{"compound": "Y6Se2S3", "space_group": "R-3m", "method": "r2SCAN", "logarithmic derivative of the magnetic moment with respect to volume": -1.89, "bulk modulus [GPa]": 80.5}
{"compound": "La3Pt13B2", "space_group": "P6/mmm", "method": "r2SCAN", "occupation n_5d per La atom": 2.0, "mean energy of the filled lanthanum 5d states measured from the Fermi level [eV]": -3.50, "occupation n_4f per La atom": 0.2, "mean energy of the filled lanthanum 4f states measured from the Fermi level [eV]": -2.44, "occupation n_5d per Pt atom": 8.9, "mean energy of the filled platinum 5d states measured from the Fermi level [eV]": -3.47}
{"compound": "LiHgSnI3", "space_group": "P21/m", "method": "r2SCAN+rVV10", "formation energy [eV atom⁻¹]": -0.6}
{"compound": "Cr5B2P", "space_group": "I4/mcm", "method": "r2SCAN", "absorption cross section per unit volume of a small sphere in water from 400 to 700 nm [μm²/μm³]": 12, "absorption cross section per unit volume of a small sphere in water from 700 to 1350 nm [μm²/μm³]": 4.0}
{"compound": "Mg6Bi2AsN", "space_group": "Fm-3m", "method": "r2SCAN shifted to the HSE06 gap+SOC", "long-wavelength refractive index": 4.09, "electronic part of the relative permittivity (εel)": 16.7, "n at 589 nm": 4.60, "optical absorption edge at 1 μm⁻¹ (direct transitions only) [eV]": 0.56, "theoretical onset–gap separation (E_onset − E_gap) [eV]": 0.18, "optical absorption edge at 10 μm⁻¹ (direct transitions only) [eV]": 1.61}
{"compound": "KGdHgS3", "space_group": "Cmcm", "method": "r2SCAN+rVV10 shifted to the HSE06 gap", "long-wavelength refractive index": 2.32, "electronic part of the relative permittivity (εel)": 5.40, "n at 589 nm": 2.46, "long-wavelength refractive-index anisotropy": 0.184, "birefringence at 589 nm": 0.219, "Abbe's number": 11}
{"compound": "YbBeF4", "space_group": "P21/c", "method": "HSE06", "theoretical minimum direct energy gap [eV]": 3.17, "theoretical band gap in the presence of spin-orbit coupling [eV]": 2.52, "theoretical smallest same-k valence-to-conduction gap with SOC [eV]": 2.52}
{"compound": "MgSc2HfS6", "space_group": "R3", "method": "r2SCAN shifted to the HSE06 gap", "ordinary refractive index at 589 nm": 2.82, "refractive index n in the crystallographic c direction at λ = 589 nm": 2.85}